Simulation summary

monoclinic GaAl₂In₂BP₆ in Cm by PET-MAD-S 1.6+D3(BJ) (machine-learned potential) (remark: doubtful: the cell and its end members may not have kept one structure) → energy relative to the composition-weighted average of GaAl₄BP₆ and GaIn₄BP₆ in their Cm forms -5.193 meV atom⁻¹